Relaxed structures from a DFT study of Al substituting for Si at the coincidence interface of Si-terminated NiSi2(111) with N-terminated TiN(111)

They can include metastable forms and reference structures, such as a clean host or a free molecule. Learned potentials proposed many of the starting structures, and made any amorphous part.

A slab (AlN48Ni36Si71Ti36), relaxed in r2SCAN with the first 45 atoms held:
192
Lattice="9.52 3.2978 0 -7.616 6.5957 0 0 0 37.05" pbc="T T F"
Ti 0.306 1.656 12.431
Ti 2.287 3.661 12.417
Ti -0.454 4.377 12.404
Ti -3.348 4.911 12.533
Ti 3.202 8.759 12.548
Ti -2.504 2.222 12.554
Ti 5.094 3.204 12.62
Ti 4.212 5.913 12.556
Ti 1.45 6.527 12.563
Ti -1.447 7.036 12.591
Ti -4.405 7.54 12.559
Ti 0.417 9.352 12.62
N 1.895 2.041 13.598
N -0.888 2.814 13.59
N 1.159 4.834 13.589
N 6.697 3.858 13.659
N -1.688 5.34 13.724
N 0.177 7.631 13.656
N -2.803 8.081 13.655
N 0.099 0.089 13.759
N -3.789 3.319 13.809
N 3.753 4.257 13.755
N -4.71 5.871 13.808
N 3.059 7.093 13.819
Si -4.98 4.329 14.694
Si 1.004 1.163 14.906
Si -1.187 4.036 14.895
Si 2.369 4.491 14.895
Si 6.536 4.207 15.338
Si 0.58 7.601 15.334
Si -3.011 7.752 15.336
Ni -3.132 3.182 15.876
Ni -4.908 6.486 15.88
Ni 2.627 6.594 15.879
Ni 0.74 3.223 16.095
Ni 8.427 3.162 16.114
Ni 4.562 3.312 16.117
Ni -1.251 6.493 16.138
Si -1.142 2.089 16.631
Si 2.664 2.154 16.641
Si 0.696 5.419 16.644
Si -3.08 5.336 16.718
Si 4.481 5.473 16.72
Si -1.163 8.72 16.693
Si 2.723 8.744 16.725
N 1.996 2.124 6.501
N -0.874 2.677 6.5
N -3.728 3.229 6.519
N 6.744 3.774 6.528
N 3.9 4.327 6.516
N 1.041 4.886 6.5
N -1.82 5.434 6.512
N -4.672 5.974 6.518
N 2.944 7.082 6.52
N 0.085 7.636 6.527
N -2.762 8.175 6.526
N 1.986 9.821 6.516
Ti -1.184 1.028 7.331
Ti 3.579 2.681 7.33
Ti 0.721 3.23 7.298
Ti -2.134 3.782 7.318
Ti -4.991 4.329 7.335
Ti 5.485 4.878 7.342
Ti 2.627 5.426 7.323
Ti -0.233 5.98 7.326
Ti -3.09 6.533 7.337
Ti -5.947 7.078 7.322
Ti 1.67 8.173 7.343
Ti -1.183 8.726 7.362
N 0.393 1.575 8.839
N 2.318 3.772 8.839
N -0.547 4.34 8.835
N 5.162 3.218 8.886
N -3.403 4.881 8.879
N -6.265 5.429 8.883
N 7.048 5.429 8.867
N 4.211 5.973 8.883
N 1.366 6.543 8.866
N -1.489 7.083 8.881
N -4.349 7.61 8.866
N 0.394 9.285 8.886
Ti 1.992 2.112 9.978
Ti -0.881 2.685 9.974
Ti 3.898 4.327 10.014
Ti 1.054 4.89 9.973
Ti -1.818 5.434 9.998
Ti -4.673 5.966 10.036
Ti -7.534 6.525 10.014
Ti 5.786 6.53 10.035
Ti 2.951 7.086 10.043
Ti 6.732 3.783 10.067
Ti 0.102 7.642 10.062
Ti -2.766 8.16 10.06
N 0.719 3.228 11.178
N -2.138 3.797 11.239
N 2.64 5.42 11.249
N -5.958 7.066 11.249
N 3.586 2.629 11.268
N -4.992 4.328 11.297
N 8.289 4.347 11.269
N 5.463 4.866 11.301
N -0.192 6.013 11.259
N -3.068 6.52 11.29
N 1.669 8.198 11.301
N -1.183 8.73 11.346
Si -3.106 3.206 18.184
Si -4.943 6.486 18.189
Si 2.652 6.558 18.191
Si 0.74 3.218 18.309
Si 8.411 3.227 18.322
Si 4.515 3.266 18.324
Si -1.185 6.472 18.339
Ni -1.206 2.137 19.037
Ni 2.651 2.071 19.034
Ni 0.774 5.446 19.038
Ni -1.166 8.726 19.02
Ni -3.088 5.373 19.086
Ni 4.524 5.455 19.088
Ni 2.684 8.723 19.1
Si 0.724 1.038 19.809
Si -1.148 4.322 19.806
Si 2.639 4.3 19.791
Si 6.435 4.33 19.812
Si -3.062 7.594 19.801
Si 0.748 7.63 19.806
Si -4.973 4.319 19.861
Si -1.181 2.131 21.375
Si 2.645 2.099 21.366
Si -3.079 5.396 21.392
Si 0.75 5.418 21.366
Si 4.55 5.435 21.394
Si -1.166 8.723 21.366
Si 2.643 8.722 21.405
Ni 0.715 1.043 22.146
Ni -1.145 4.328 22.136
Ni 2.649 4.29 22.112
Ni -3.055 7.602 22.12
Ni 0.717 7.615 22.136
Ni -4.979 4.322 22.187
Ni 6.449 4.325 22.15
Si -3.046 3.224 22.933
Si 4.569 3.21 22.911
Si 8.347 3.225 22.936
Si -4.995 6.545 22.904
Si 2.625 6.501 22.883
Si 0.729 3.223 22.959
Si -1.174 6.492 22.959
Si -4.988 4.34 24.483
Si 2.66 4.3 24.453
Si -3.064 7.614 24.452
Si 0.698 7.576 24.472
Si 0.635 1.089 24.573
Si -1.15 4.253 24.558
Si 6.537 4.357 24.556
Ni 8.348 3.125 25.212
Ni 4.58 3.199 25.195
Ni -3.098 3.266 25.203
Ni 2.612 6.492 25.158
Ni -4.99 6.572 25.17
Ni 0.796 3.278 25.265
Ni -1.209 6.493 25.279
Si 4.54 5.418 25.9
Si 2.658 2.162 26.023
Si -1.174 8.704 26.048
Si 2.654 8.676 25.956
Si -3.123 5.424 26.06
Si 0.721 5.434 26.061
Ni -1.141 2.07 26.578
Si -5.031 6.586 27.436
Si -3.021 3.216 27.525
Si 4.546 3.208 27.544
Si 8.401 3.172 27.536
Si 2.613 6.449 27.522
Si -1.217 6.558 27.638
Si 0.68 3.174 27.65
Ni 4.56 5.411 28.093
Ni 2.738 8.562 28.199
Ni 2.702 2.16 28.316
Ni -3.146 5.443 28.375
Ni 0.686 5.429 28.362
Ni -1.152 8.768 28.357
Ni 0.518 1.046 28.62
Si -1.33 2.1 29.066
Si 2.668 4.378 29.094
Si -1.212 4.46 29.148
Si -3.014 7.696 29.101
Si 0.778 7.659 29.09
Si 4.557 7.443 29.187
Si 6.129 4.263 29.376
Al -5.151 6.672 29.963
Si 1.975 9.425 30.338
Si 4.348 5.381 30.542

A slab (AlN48Ni36Si71Ti36), relaxed in r2SCAN with the first 45 atoms held:
192
Lattice="9.52 3.2978 0 -7.616 6.5957 0 0 0 37.05" pbc="T T F"
Ti 0.306 1.656 12.431
Ti 2.287 3.661 12.417
Ti -0.454 4.377 12.404
Ti -3.348 4.911 12.533
Ti 3.202 8.759 12.548
Ti -2.504 2.222 12.554
Ti 5.094 3.204 12.62
Ti 4.212 5.913 12.556
Ti 1.45 6.527 12.563
Ti -1.447 7.036 12.591
Ti -4.405 7.54 12.559
Ti 0.417 9.352 12.62
N 1.895 2.041 13.598
N -0.888 2.814 13.59
N 1.159 4.834 13.589
N 6.697 3.858 13.659
N -1.688 5.34 13.724
N 0.177 7.631 13.656
N -2.803 8.081 13.655
N 0.099 0.089 13.759
N -3.789 3.319 13.809
N 3.753 4.257 13.755
N -4.71 5.871 13.808
N 3.059 7.093 13.819
Si -4.98 4.329 14.694
Si 1.004 1.163 14.906
Si -1.187 4.036 14.895
Si 2.369 4.491 14.895
Si 6.536 4.207 15.338
Si 0.58 7.601 15.334
Si -3.011 7.752 15.336
Ni -3.132 3.182 15.876
Ni -4.908 6.486 15.88
Ni 2.627 6.594 15.879
Ni 0.74 3.223 16.095
Ni 8.427 3.162 16.114
Ni 4.562 3.312 16.117
Ni -1.251 6.493 16.138
Si -1.142 2.089 16.631
Si 2.664 2.154 16.641
Si 0.696 5.419 16.644
Si -3.08 5.336 16.718
Si 4.481 5.473 16.72
Si -1.163 8.72 16.693
Si 2.723 8.744 16.725
N 1.996 2.124 6.501
N -0.874 2.677 6.5
N -3.728 3.229 6.519
N 6.744 3.774 6.528
N 3.9 4.328 6.516
N 1.041 4.886 6.5
N -1.82 5.434 6.512
N -4.672 5.974 6.518
N 2.944 7.082 6.52
N 0.085 7.636 6.527
N -2.762 8.175 6.526
N 1.986 9.821 6.516
Ti -1.184 1.028 7.331
Ti 3.579 2.681 7.33
Ti 0.721 3.23 7.298
Ti -2.134 3.782 7.318
Ti -4.991 4.329 7.335
Ti 5.485 4.878 7.342
Ti 2.627 5.426 7.323
Ti -0.233 5.98 7.326
Ti -3.09 6.533 7.337
Ti -5.947 7.078 7.322
Ti 1.67 8.173 7.343
Ti -1.183 8.726 7.362
N 0.393 1.575 8.839
N 2.318 3.772 8.839
N -0.547 4.34 8.835
N 5.162 3.218 8.886
N -3.403 4.881 8.879
N -6.265 5.429 8.883
N 7.048 5.429 8.867
N 4.211 5.973 8.883
N 1.366 6.543 8.866
N -1.489 7.083 8.881
N -4.349 7.61 8.866
N 0.394 9.285 8.886
Ti 1.992 2.112 9.978
Ti -0.881 2.685 9.974
Ti 3.898 4.327 10.014
Ti 1.054 4.89 9.973
Ti -1.818 5.434 9.998
Ti -4.673 5.966 10.036
Ti -7.534 6.525 10.014
Ti 5.786 6.53 10.035
Ti 2.951 7.086 10.043
Ti 6.732 3.783 10.067
Ti 0.102 7.642 10.062
Ti -2.767 8.16 10.06
N 0.719 3.228 11.178
N -2.138 3.797 11.239
N 2.64 5.42 11.249
N -5.958 7.066 11.249
N 3.586 2.629 11.268
N -4.992 4.328 11.297
N 8.289 4.347 11.269
N 5.463 4.866 11.301
N -0.192 6.013 11.259
N -3.068 6.52 11.29
N 1.669 8.198 11.3
N -1.183 8.73 11.346
Si -3.107 3.207 18.185
Si -4.943 6.489 18.188
Si 2.653 6.559 18.191
Si 0.74 3.219 18.309
Si 8.411 3.228 18.322
Si 4.515 3.267 18.325
Si -1.186 6.473 18.339
Ni -1.205 2.138 19.036
Ni 2.65 2.073 19.041
Ni 0.776 5.447 19.037
Ni -1.165 8.726 19.02
Ni -3.09 5.376 19.084
Ni 4.525 5.456 19.091
Ni 2.686 8.725 19.097
Si 0.723 1.038 19.811
Si -1.149 4.326 19.799
Si 2.64 4.302 19.795
Si 6.435 4.33 19.811
Si -3.062 7.596 19.802
Si 0.75 7.632 19.803
Si -4.974 4.321 19.862
Si -1.181 2.134 21.374
Si 2.645 2.1 21.374
Si -3.083 5.402 21.391
Si 0.755 5.421 21.366
Si 4.552 5.435 21.398
Si -1.163 8.725 21.366
Si 2.648 8.724 21.403
Ni 0.71 1.042 22.147
Ni -1.146 4.338 22.121
Ni 2.651 4.295 22.119
Ni 6.453 4.324 22.148
Ni -3.053 7.605 22.122
Ni 0.725 7.619 22.128
Ni -4.979 4.323 22.19
Si -3.042 3.226 22.923
Si 0.727 3.225 22.946
Si 4.572 3.212 22.916
Si 8.347 3.223 22.945
Si -4.996 6.548 22.91
Si 2.628 6.507 22.896
Si -1.168 6.502 22.953
Si -4.986 4.349 24.493
Si -1.151 4.271 24.533
Si 2.663 4.298 24.462
Si -3.066 7.612 24.462
Si 0.715 7.581 24.466
Si 0.633 1.08 24.587
Si 6.537 4.352 24.553
Ni 8.337 3.112 25.225
Ni 4.582 3.197 25.2
Ni -3.082 3.266 25.187
Ni 0.783 3.284 25.236
Ni 2.62 6.501 25.177
Ni -4.989 6.57 25.171
Ni -1.188 6.502 25.264
Si 4.554 5.417 25.886
Si 2.645 2.16 26.039
Si -3.106 5.43 26.046
Si 2.658 8.694 26.009
Si 0.729 5.435 26.055
Si -1.186 8.696 26.071
Ni -1.122 2.036 26.565
Si -3.009 3.208 27.498
Si 8.365 3.155 27.549
Si 2.623 6.456 27.536
Si 0.651 3.199 27.591
Si 4.518 3.208 27.559
Al -5.014 6.545 27.552
Si -1.187 6.549 27.619
Ni 4.578 5.411 28.068
Ni -3.047 5.399 28.346
Ni 2.645 8.546 28.288
Ni 2.642 2.257 28.361
Ni 0.705 5.414 28.363
Ni -1.205 8.748 28.407
Ni 0.483 1.087 28.607
Si -1.375 2.11 29.031
Si 2.7 4.441 29.118
Si 4.58 7.496 29.077
Si -3.101 7.607 29.103
Si 0.716 7.617 29.109
Si -1.18 4.447 29.164
Si 6.107 4.264 29.388
Si 2.205 0.766 30.075
Si 1.998 9.492 30.373
Si 4.385 5.492 30.514

A slab (AlN48Ni36Si71Ti36), relaxed in r2SCAN with the first 45 atoms held:
192
Lattice="9.52 3.2978 0 -7.616 6.5957 0 0 0 37.05" pbc="T T F"
Ti 0.306 1.656 12.431
Ti 2.287 3.661 12.417
Ti -0.454 4.377 12.404
Ti -3.348 4.911 12.533
Ti 3.202 8.759 12.548
Ti -2.504 2.222 12.554
Ti 5.094 3.204 12.62
Ti 4.212 5.913 12.556
Ti 1.45 6.527 12.563
Ti -1.447 7.036 12.591
Ti -4.405 7.54 12.559
Ti 0.417 9.352 12.62
N 1.895 2.041 13.598
N -0.888 2.814 13.59
N 1.159 4.834 13.589
N 6.697 3.858 13.659
N -1.688 5.34 13.724
N 0.177 7.631 13.656
N -2.803 8.081 13.655
N 0.099 0.089 13.759
N -3.789 3.319 13.809
N 3.753 4.257 13.755
N -4.71 5.871 13.808
N 3.059 7.093 13.819
Si -4.98 4.329 14.694
Si 1.004 1.163 14.906
Si -1.187 4.036 14.895
Si 2.369 4.491 14.895
Si 6.536 4.207 15.338
Si 0.58 7.601 15.334
Si -3.011 7.752 15.336
Ni -3.132 3.182 15.876
Ni -4.908 6.486 15.88
Ni 2.627 6.594 15.879
Ni 0.74 3.223 16.095
Ni 8.427 3.162 16.114
Ni 4.562 3.312 16.117
Ni -1.251 6.493 16.138
Si -1.142 2.089 16.631
Si 2.664 2.154 16.641
Si 0.696 5.419 16.644
Si -3.08 5.336 16.718
Si 4.481 5.473 16.72
Si -1.163 8.72 16.693
Si 2.723 8.744 16.725
N 1.996 2.124 6.501
N -0.874 2.677 6.5
N -3.728 3.228 6.519
N 6.744 3.774 6.528
N 3.9 4.327 6.516
N 1.041 4.886 6.5
N -1.82 5.434 6.512
N -4.672 5.974 6.518
N 2.944 7.082 6.52
N 0.085 7.636 6.526
N -2.762 8.175 6.526
N 1.986 9.821 6.516
Ti -1.184 1.028 7.331
Ti 3.579 2.681 7.33
Ti 0.721 3.23 7.297
Ti -2.134 3.782 7.318
Ti -4.991 4.329 7.335
Ti 5.485 4.878 7.342
Ti 2.626 5.426 7.322
Ti -0.233 5.98 7.326
Ti -3.09 6.533 7.337
Ti -5.946 7.077 7.322
Ti 1.67 8.173 7.342
Ti -1.183 8.726 7.362
N 0.393 1.575 8.839
N 2.318 3.772 8.839
N -0.547 4.34 8.835
N 5.162 3.218 8.886
N -3.403 4.881 8.879
N -6.265 5.429 8.883
N 7.048 5.429 8.867
N 4.211 5.973 8.883
N 1.366 6.543 8.866
N -1.489 7.083 8.881
N -4.349 7.61 8.865
N 0.394 9.285 8.885
Ti 1.992 2.111 9.978
Ti -0.881 2.685 9.973
Ti 3.898 4.327 10.013
Ti 1.054 4.89 9.973
Ti -1.818 5.434 9.998
Ti -4.673 5.966 10.036
Ti -7.534 6.525 10.014
Ti 5.785 6.53 10.035
Ti 2.951 7.086 10.043
Ti 6.732 3.783 10.066
Ti 0.102 7.642 10.061
Ti -2.767 8.159 10.06
N 0.719 3.228 11.178
N -2.138 3.797 11.239
N 2.64 5.42 11.249
N -5.958 7.066 11.249
N 3.586 2.629 11.268
N -4.992 4.328 11.297
N 8.289 4.347 11.269
N 5.463 4.866 11.301
N -0.192 6.013 11.258
N -3.068 6.52 11.29
N 1.669 8.198 11.3
N -1.183 8.73 11.346
Si -3.105 3.206 18.185
Si -4.939 6.487 18.189
Si 2.654 6.558 18.191
Si 0.741 3.217 18.309
Si 8.414 3.227 18.322
Si 4.518 3.267 18.324
Si -1.183 6.471 18.339
Ni -1.205 2.137 19.038
Ni 2.655 2.073 19.035
Ni 0.777 5.444 19.039
Ni -1.162 8.725 19.02
Ni -3.084 5.373 19.089
Ni 4.525 5.456 19.089
Ni 2.689 8.724 19.099
Si 0.727 1.04 19.808
Si -1.145 4.322 19.807
Si 2.642 4.3 19.796
Si 6.435 4.33 19.812
Si -3.059 7.595 19.802
Si 0.753 7.63 19.802
Si -4.971 4.319 19.862
Si -1.179 2.131 21.375
Si 2.651 2.101 21.366
Si -3.073 5.396 21.395
Si 0.756 5.418 21.367
Si 4.552 5.435 21.395
Si -1.161 8.724 21.366
Si 2.651 8.724 21.403
Ni 0.72 1.046 22.142
Ni -1.138 4.327 22.138
Ni 2.654 4.292 22.122
Ni 6.449 4.324 22.15
Ni -3.049 7.604 22.122
Ni 0.727 7.617 22.128
Ni -4.974 4.321 22.191
Si -3.041 3.223 22.933
Si 4.572 3.211 22.923
Si 8.35 3.228 22.927
Si -4.991 6.546 22.896
Si 2.63 6.502 22.89
Si 0.736 3.223 22.965
Si -1.164 6.495 22.952
Si -4.984 4.336 24.487
Si 2.665 4.304 24.465
Si -3.057 7.614 24.454
Si 0.711 7.583 24.463
Si 0.642 1.09 24.564
Si -1.141 4.25 24.561
Si 6.528 4.36 24.554
Ni 8.346 3.136 25.198
Ni 4.577 3.195 25.214
Ni -3.092 3.265 25.203
Ni 2.617 6.497 25.169
Ni -4.987 6.57 25.159
Ni 0.803 3.274 25.276
Ni -1.189 6.498 25.265
Si 4.547 5.421 25.924
Si 2.649 8.686 25.949
Si 2.656 2.146 26.039
Si -3.108 5.424 26.034
Si -1.163 8.705 26.048
Si 0.736 5.435 26.065
Ni -1.148 2.089 26.585
Si -5.015 6.545 27.419
Si -3.046 3.235 27.537
Si 8.386 3.204 27.522
Si 4.538 3.196 27.559
Si 2.629 6.463 27.553
Si -1.184 6.566 27.611
Si 0.691 3.172 27.654
Ni 4.554 5.395 28.114
Ni 2.69 8.602 28.187
Ni 2.703 2.111 28.346
Ni -3.11 5.491 28.326
Ni 0.695 5.411 28.367
Ni -1.132 8.772 28.36
Ni 0.505 1.065 28.632
Si -1.351 2.12 29.055
Si 2.678 4.35 29.11
Si -1.232 4.476 29.149
Si 0.782 7.627 29.077
Si -2.993 7.684 29.088
Al 4.553 7.467 29.339
Si 6.122 4.248 29.395
Si -5.225 6.737 29.855
Si 1.986 9.408 30.337
Si 4.337 5.265 30.593

A slab (AlN48Ni36Si71Ti36), relaxed in r2SCAN with the first 45 atoms held:
192
Lattice="9.52 3.2978 0 -7.616 6.5957 0 0 0 37.05" pbc="T T F"
Ti 0.306 1.656 12.431
Ti 2.287 3.661 12.417
Ti -0.454 4.377 12.404
Ti -3.348 4.911 12.533
Ti 3.202 8.759 12.548
Ti -2.504 2.222 12.554
Ti 5.094 3.204 12.62
Ti 4.212 5.913 12.556
Ti 1.45 6.527 12.563
Ti -1.447 7.036 12.591
Ti -4.405 7.54 12.559
Ti 0.417 9.352 12.62
N 1.895 2.041 13.598
N -0.888 2.814 13.59
N 1.159 4.834 13.589
N 6.697 3.858 13.659
N -1.688 5.34 13.724
N 0.177 7.631 13.656
N -2.803 8.081 13.655
N 0.099 0.089 13.759
N -3.789 3.319 13.809
N 3.753 4.257 13.755
N -4.71 5.871 13.808
N 3.059 7.093 13.819
Si -4.98 4.329 14.694
Si 1.004 1.163 14.906
Si -1.187 4.036 14.895
Si 2.369 4.491 14.895
Si 6.536 4.207 15.338
Si 0.58 7.601 15.334
Si -3.011 7.752 15.336
Ni -3.132 3.182 15.876
Ni -4.908 6.486 15.88
Ni 2.627 6.594 15.879
Ni 0.74 3.223 16.095
Ni 8.427 3.162 16.114
Ni 4.562 3.312 16.117
Ni -1.251 6.493 16.138
Si -1.142 2.089 16.631
Si 2.664 2.154 16.641
Si 0.696 5.419 16.644
Si -3.08 5.336 16.718
Si 4.481 5.473 16.72
Si -1.163 8.72 16.693
Si 2.723 8.744 16.725
N 1.996 2.124 6.501
N -0.874 2.677 6.5
N -3.728 3.228 6.519
N 6.744 3.774 6.528
N 3.9 4.327 6.516
N 1.041 4.886 6.5
N -1.82 5.434 6.512
N -4.672 5.973 6.518
N 2.944 7.082 6.52
N 0.085 7.636 6.527
N -2.762 8.175 6.526
N 1.985 9.821 6.516
Ti -1.184 1.028 7.331
Ti 3.578 2.681 7.33
Ti 0.72 3.23 7.298
Ti -2.134 3.782 7.318
Ti -4.992 4.329 7.335
Ti 5.485 4.878 7.343
Ti 2.626 5.426 7.323
Ti -0.233 5.98 7.326
Ti -3.09 6.533 7.337
Ti -5.947 7.077 7.322
Ti 1.67 8.173 7.343
Ti -1.184 8.726 7.362
N 0.393 1.575 8.839
N 2.318 3.772 8.839
N -0.547 4.34 8.835
N 5.161 3.218 8.886
N -3.403 4.881 8.879
N -6.265 5.429 8.884
N 7.048 5.429 8.867
N 4.211 5.973 8.883
N 1.366 6.543 8.866
N -1.489 7.083 8.881
N -4.349 7.61 8.866
N 0.394 9.285 8.886
Ti 1.992 2.111 9.978
Ti -0.881 2.685 9.974
Ti 3.898 4.327 10.014
Ti 1.054 4.89 9.973
Ti -1.818 5.434 9.998
Ti -4.673 5.966 10.036
Ti -7.534 6.525 10.014
Ti 5.785 6.53 10.035
Ti 2.951 7.086 10.043
Ti 6.732 3.783 10.067
Ti 0.102 7.642 10.062
Ti -2.766 8.159 10.06
N 0.719 3.228 11.178
N -2.138 3.797 11.239
N 2.64 5.42 11.249
N -5.958 7.066 11.249
N 3.586 2.629 11.268
N -4.992 4.328 11.297
N 8.289 4.347 11.269
N 5.463 4.866 11.302
N -0.192 6.013 11.259
N -3.068 6.52 11.29
N 1.669 8.198 11.301
N -1.183 8.729 11.346
Si -3.103 3.208 18.185
Si -4.944 6.489 18.188
Si 2.652 6.559 18.189
Si 0.748 3.219 18.308
Si 8.409 3.228 18.322
Si 4.517 3.269 18.325
Si -1.187 6.47 18.339
Ni -1.195 2.14 19.03
Ni 2.657 2.074 19.046
Ni 0.775 5.444 19.037
Ni -1.168 8.721 19.025
Ni -3.092 5.375 19.085
Ni 4.526 5.462 19.088
Ni 2.682 8.723 19.094
Si 0.731 1.035 19.809
Si -1.151 4.326 19.799
Si 2.643 4.304 19.793
Si 6.44 4.334 19.797
Si -3.063 7.59 19.815
Si 0.751 7.628 19.806
Si -4.977 4.325 19.867
Si -1.161 2.138 21.366
Si 2.655 2.101 21.38
Si -3.088 5.401 21.394
Si 0.753 5.418 21.365
Si 4.558 5.442 21.393
Si -1.165 8.719 21.37
Si 2.648 8.722 21.4
Ni 0.73 1.035 22.146
Ni -1.155 4.338 22.124
Ni 2.659 4.302 22.116
Ni 6.473 4.334 22.119
Ni 0.725 7.611 22.131
Ni -4.986 4.329 22.199
Ni -3.058 7.594 22.151
Si -3.05 3.228 22.922
Si 0.728 3.229 22.918
Si 4.593 3.223 22.881
Si 8.357 3.222 22.921
Si 2.628 6.508 22.909
Si -4.998 6.541 22.955
Si -1.163 6.495 22.971
Si 2.678 4.309 24.455
Si -5 4.354 24.506
Si 6.559 4.377 24.524
Si -3.066 7.602 24.489
Si 0.721 7.576 24.468
Si 0.658 1.085 24.578
Si -1.165 4.271 24.551
Ni 4.636 3.213 25.139
Ni 8.364 3.127 25.186
Ni -3.117 3.28 25.184
Ni 0.783 3.289 25.185
Ni 2.622 6.499 25.201
Ni -1.184 6.509 25.293
Ni -5.004 6.555 25.262
Si 2.681 2.18 25.909
Si 4.555 5.397 25.922
Si 2.654 8.682 26.02
Si -3.12 5.442 26.06
Si 0.73 5.416 26.064
Si -1.145 8.711 26.067
Ni -1.158 2.103 26.463
Si -3.05 3.235 27.491
Si 4.618 3.192 27.505
Si 8.434 3.248 27.459
Si 0.673 3.151 27.55
Si 2.632 6.446 27.57
Si -5.053 6.569 27.716
Si -1.182 6.554 27.656
Ni 2.716 2.239 28.101
Ni 4.561 5.359 28.13
Ni -3.103 5.441 28.343
Ni 2.633 8.576 28.288
Ni 0.726 5.333 28.361
Ni -1.112 8.767 28.412
Ni 0.665 1.107 28.813
Si -1.286 2.171 28.875
Si 0.754 7.452 29.071
Si 4.556 7.5 29.095
Si -1.218 4.49 29.191
Si -3.139 7.679 29.175
Si 2.659 4.324 29.271
Si 6.184 4.276 29.428
Al 8.573 3.094 30.048
Si 2.378 1.969 30.325
Si 4.42 5.481 30.548
